hexagonal La₂O₃(0001) surface with a hydroxyl density of 10.0 OH/nm², reaction [C6H6N]* + HfCl4 → Cl* + [C6H6N]HfCl3 at a full inhibitor layer of aniline (bound by aniline + OH* → C6H6N* + H2O; 3.3 per nm²), A = 1.20 nm² per cell by rev-vdW-DF2//r2SCAN+rVV10 (remark: not checked against measurements; from a constrained structure, not a true saddle; the constraint may raise the top; the products lie above the transition state; the slab has a lower form; the surface has many forms, and lower ones may exist) -> ETS − E(separated reactants) -0.12 eV
aminated (001) facet of monoclinic HfO₂ with bridge sites occupied by NH₂ at 3.8 groups/nm² and OH at 3.8 groups/nm², reaction N-H* + Hf(NMe2)4 → N-Hf(NMe2)3* + HNMe2 (Hf(NMe2)4 = tetrakis(dimethylamido)hafnium), A = 1.06 nm² per cell by ωB97M-V//r2SCAN+rVV10 (remark: r2SCAN+rVV10 missed its lab check on barriers; the slab has a lower form) -> ETS − E(separated reactants) -1.06 eV
bare TiN(100), reaction Ru(chd)(CO)3 → C9H7O3Ru* + H* (by C-H scission, on the surface's metal atoms; Ru(chd)(CO)3 = tricarbonyl(1,3-cyclohexadiene)ruthenium) at a full inhibitor layer of ethanol (bound by EtOH → C2H5O* + ½ H2; 6.7 per nm²), 1.78 nm² cell by rev-vdW-DF2//r2SCAN+rVV10 (remark: not checked against measurements; from a constrained structure, not a true saddle) -> ETS − E(separated reactants) 3.31 eV, ETS(inhibited) − ETS(uninhibited), each at its best site 3.17 eV
bare (0001) face of ruthenium, reaction Ir(acac)3 → C15H20IrO6* + H* (by C-H scission; Ir(acac)3 = tris(acetylacetonato)iridium) at a full inhibitor layer of (dimethylamino)trimethylsilane (bound by SiMe3(NMe2) → SiC5H14N* + ½ H2; 1.9 per nm²), less one molecule per cell,, A = 1.57 nm² per cell by optB88-vdW//r2SCAN+rVV10 (remark: not checked against measurements) -> ETS − E(separated reactants) -0.95 eV, ΔE‡ (from the adsorbed state) 0.08 eV, ETS(inhibited) − ETS(uninhibited), each at its best site 1.35 eV, reaction energy from the separated reactants to the adsorbed products -1.41 eV
bare (0001) face of cobalt, reaction [C4H9O3P]H* + Ru(EtCp)2 → [C4H9O3P]Ru(EtCp)* + EtCpH (Ru(EtCp)2 = bis(ethylcyclopentadienyl)ruthenium) at a full inhibitor layer of butylphosphonic acid (bound by BuPO3H2 → PC4H10O3* + ½ H2; 5.4 per nm²), less one molecule per cell,, A = 1.47 nm² per cell by optB88-vdW//r2SCAN+rVV10 (remark: not checked against measurements; from a constrained structure, not a true saddle) -> ETS − E(separated reactants) 3.34 eV, ΔE‡ (from the adsorbed state) 4.32 eV
hydroxylated wurtzite ZnO(0001) (5.6 bridging OH/nm²), reaction Ru(tmm)(CO)3 → RuC7H6O3* (in which the surface's O-H bond parts; Ru(tmm)(CO)3 = tricarbonyl(trimethylenemethane)ruthenium) at a full inhibitor layer of (dimethylamino)trimethylsilane (bound by SiMe3(NMe2) + H* → SiC3H9* + C2H7N; 2.8 per nm²), A = 1.44 nm² per cell by r2SCAN+rVV10 (remark: not checked against measurements; the polar slab has an unscreened field) -> ETS − E(separated reactants) 1.34 eV, ΔE‡ (from the adsorbed state) 1.72 eV, reaction energy from the separated reactants to the adsorbed products 0.98 eV
bare (110) face of tungsten, reaction MoO2(acac)2 → MoO(acac)2* + O* (MoO2(acac)2 = bis(acetylacetonato)dioxomolybdenum) at a full inhibitor layer of (dimethylamino)trimethylsilane (bound by SiMe3(NMe2) → SiC5H14N* + ½ H2; 2.0 per nm²), A = 1.48 nm² per cell by r2SCAN+rVV10 (remark: not checked against measurements; the inhibitors move aside, over an unknown barrier) -> ETS − E(separated reactants) -2.07 eV, ΔE‡ (from the adsorbed state) 0.58 eV, ETS(inhibited) − ETS(uninhibited), each at its best site 4.19 eV, reaction energy from the separated reactants to the adsorbed products -3.32 eV
non-crystalline Al₂O₃ with 7.2 surface OH groups per square nanometer, reaction butanal → butanal* (bound by its C and its O, with one of the surface's OH pulled off it and onto the C in the product's settled form), A = 1.11 nm² per cell by HSE06-D3(BJ)//r2SCAN+rVV10 (remark: r2SCAN+rVV10 missed its lab check on barriers; one patch of a glass that a learned potential made; the slab has a lower form) -> ETS − E(separated reactants) 0.29 eV